orthorhombic FeLaO3 (#62) by DFT (r2SCAN) -> share of O p in the valence edge 63 %
La2O2Se (#164) by r²SCAN+rVV10 -> share of O p in the valence edge 8 %